SrCu2Ge2 (P4/nmm) | r²SCAN | Im ε_inter at ħω = 3 eV 8.0 | Im ε_inter at ħω = 5 eV 7.6
C7H2Br2FN (P21/c) | r2SCAN+rVV10 | electron DOS mass mde 4.7 mₑ | effective density of states in the conduction band at 300 K 2.6e+20 cm^-3 | spacing of the two lowest CBs 0.00 eV | effective mass of holes 3.9 mₑ | mh* (DOS) 3.7 mₑ | effective density of states at the valence band edge at 300 K 1.8e+20 cm^-3
MnZr₃Hf₃Sb₂ (P6̄2m, hexagonal) | r²SCAN | size of the spin moment per manganese atom with spin-orbit interaction included 2.82 μB
Ho2Fe17C3 (R-3m) | r²SCAN | worst-axis resistivity scaling figure of merit ρ0 × λ 25.6 ×10⁻¹⁶ Ω m² | current spin polarisation P 52 %
Mn₂YLaSi₂C (Cm, monoclinic) | r²SCAN | E_form -0.59 eV atom⁻¹
Mo₂La₃N₆ (I4/mmm, tetragonal) | r²SCAN | real relative permittivity (n² − k²) at 633 nm 4.0 | ε″(633 nm) 3.2
PtRhW (I4mm, tetragonal) | r²SCAN | Im ε_inter at ħω = 3 eV 19 | Im ε_inter at ħω = 5 eV 9.9
SnRu₆Nb₅ (Immm, orthorhombic) | r²SCAN | E_form -0.28 eV atom⁻¹
Ti2NbNi (P4/mmm) | r²SCAN | Im ε_inter at ħω = 0.5 eV 92 | Im ε_inter at ħω = 0.75 eV 71 | Im ε_inter at ħω = 1 eV 56 | Im ε_inter at ħω = 1.25 eV 38 | Im ε_inter at ħω = 1.5 eV 27 | Im ε_inter at ħω = 2 eV 20
UScBa₂S₆ (P2₁/c, monoclinic) | r2SCAN+rVV10 | electron DOS mass mde 4.3 mₑ | effective density of states in the conduction band at 300 K 2.2e+20 cm^-3 | CB1–CB2 separation within the CBM spin channel 0.00 eV | mh* (DOS) 27 mₑ | effective density of states at the valence band edge at 300 K 3.5e+21 cm^-3 | separation of the two highest valence bands in the VBM spin channel 0.00 eV
GaInF₆ (P3̄1c, trigonal) | r²SCAN | Eg (r2SCAN, no SOC) 5.44 eV
CoCe₂BaS₅ (I4/mcm, tetragonal) | HSE06 | calculated VBM–CBM gap 2.31 eV
IrAlAcO₆ (P312, trigonal) | r²SCAN | cell volume per atom 13.4 Å³ per atom
Al₂NiFe (P4/mmm, tetragonal) | r²SCAN | electronic DOS at the Fermi energy 0.51 per eV per atom
CdScNpO6 (P-31c) | r2SCAN shifted to the HSE06 gap | direct-transition absorption onset at α = 1 × 10⁴ cm⁻¹ 2.94 eV | calculated absorption onset relative to the band gap 0.05 eV | direct-transition absorption onset at α = 10 × 10⁴ cm⁻¹ 3.97 eV | coefficient of direct absorption for 589 nm light 0.00 per μm | photovoltaic efficiency limit of a 0.5 μm film from direct optical transitions 4.9 %
RhPtCa₂O₆ (C2/m, monoclinic) | r²SCAN | Pugh ratio (K/G) 2.19 | compressional wave velocity 6.31 km/s | shear wave velocity 3.36 km/s | average speed of sound 3.76 km/s | Debye temperature 499 K | κ_min 1.4 W/m-K